Calculated properties

Compound  Space group  System  Theory  Remark  Result
WS2  P63/mmc  +2% biaxial strain in the (0001) plane  CHGNet 0.3.0+D3(BJ) (machine-learned potential)  -  energy relative to the unstrained structure 9.473 meV atom⁻¹; half-trace of the in-plane stress tensor (compression negative) 3.963 GPa
MgZn4O5  I-4m2  -2.25% uniaxial strain along [001]  rigid-ion Morse (force field)  -  energy relative to the unstrained structure 0.697 meV atom⁻¹; uniaxial tensile stress (negative in compression) -0.784 GPa
Pt₇NiGe₃Si₅  Pm, monoclinic  under biaxial strain of +2.4% in the (001) plane, other dimensions fixed  MACE-MPA-0 (machine-learned potential)  -  energy relative to the unstrained structure 18.62 meV atom⁻¹; half-trace of the in-plane stress tensor (compression negative) 7.435 GPa
In6AlSb7  R3  -3.6% biaxial strain in the (0001) plane, other dimensions held  PET-OMat-S (machine-learned potential)  -  energy relative to the unstrained structure 29.22 meV atom⁻¹; half-trace of the in-plane stress tensor (compression negative) -3.957 GPa
Mg₅ZnO₆ (magnesium zinc oxide)  P2/m, monoclinic  +0.75% [001]/[100] shear strain  rigid-ion Morse (force field)  -  energy relative to the unstrained structure 0.165 meV atom⁻¹; σ_shear 0.743 GPa
Ge₃SiC  R3m, rhombohedral  under uniaxial strain of -2% in the [0001] direction  GFN1-xTB (tight binding)  -  energy relative to the unstrained structure 3.654 meV atom⁻¹; uniaxial tensile stress (negative in compression) -3.028 GPa
intermetallic MgIn  P4/mmm, tetragonal  -1% (110) biaxial strain  PET-OMat-S (machine-learned potential)  doubtful: it relaxed to a cell whose proportions differ from the given one's by over 8%  energy relative to the unstrained structure 0.925 meV atom⁻¹; half-trace of the in-plane stress tensor (compression negative) -0.644 GPa
Sc₃InAl₂N₆ (scandium indium aluminum nitride)  Cm, monoclinic  +1.5% (001) biaxial strain  DFT (PBEsol)  -  energy relative to the unstrained structure 7.218 meV atom⁻¹; half-trace of the in-plane stress tensor (compression negative) 7.187 GPa
Si2N2O  Cmc21  +3.6% biaxial strain in the (010) plane  PBE+D4  -  energy relative to the unstrained structure 30.65 meV atom⁻¹; half-trace of the in-plane stress tensor (compression negative) 11.46 GPa
Ge2Si3  R-3m  +4.5% biaxial strain in the (11-20) plane, other dimensions held  DFT (PBE)  -  energy relative to the unstrained structure 47.33 meV atom⁻¹; half-trace of the in-plane stress tensor (compression negative) 7.059 GPa
LiBaB₃S₆  Cc, monoclinic  +1% (001) biaxial strain  DFT (PBE)  -  energy relative to the unstrained structure 0.611 meV atom⁻¹; half-trace of the in-plane stress tensor (compression negative) 0.423 GPa
W2SSe3  -  sheet, -0.8% uniaxial strain in its plane, at right angles to a shortest lattice vector  Stillinger-Weber (force field)  -  energy relative to the unstrained structure 0.741 meV atom⁻¹; in-plane uniaxial stress (+ tensile, − compressive) -0.989 N/m